Co3CrFeV (P3m1, #156) was studied in r2SCAN, where its net magnetic moment μ equals 1.62 μB/atom.
TaB17N18 (Cm) was studied in HSE06+D3, where its net magnetic moment μ equals 0.00 μB/atom.
Within r2SCAN, Ir3KO6 (P-31m, #162) (remark: the magnetic order is undecided) is found to have a net magnetic moment μ of 0.07 μB/atom.
Bi3S6Sc (Ia-3, #206) was studied in r2SCAN+rVV10, where its net magnetic moment μ equals 0.00 μB/atom.
Within r2SCAN, Cs2Ge3Pt4Si (Pnma, #62) is found to have a net magnetic moment μ of 0.00 μB/atom.
Within r2SCAN, CdCu2Ge4S10 (I-42d, #122) is found to have a net magnetic moment μ of 0.00 μB/atom.
MoNa2O6Th (Pna2_1, #33) was studied in r2SCAN, where its net magnetic moment μ equals 0.00 μB/atom.
BFe4Pa (P6/mmm, #191) was studied in r2SCAN, where its net magnetic moment μ equals 0.00 μB/atom.